Calculated properties

## CaI2 (P-3m1)
DFT-r2SCAN results
ε∞ (r2SCAN): 3.58

## RbScO2 (P63/mmc)
DFT-r2SCAN results
ε∞ (r2SCAN): 3.77

## smithsonite (ZnCO3) (R-3c)
DFT-r2SCAN results
ε∞ (r2SCAN): 3.25

## InB3O6 (Ibam)
DFT-r2SCAN results
ε∞ (r2SCAN): 3.29

## CuCdAlTe3 (Cm)
DFT-r2SCAN results
ε∞ (r2SCAN): 8.44

## Cd2Ge2As3P (C2)
DFT-r2SCAN results
ε∞ (r2SCAN): 13.26